Computed values

Q: What does LDA give for ScPdAuZn (110) in F-43m, #216 (11.3 Å thick film) (remark: doubtful: the k-mesh, or the interpolation on it, may be too coarse)?
A: The N(E) within ~0.2 eV of EF is 0.610 states/eV per atom.

Q: What does OFR2 give for Y2Ta2C3 in C2/m, #12 (remark: doubtful: it includes the strain energy of another functional's geometry)?
A: The heat of formation is -0.65 eV/atom.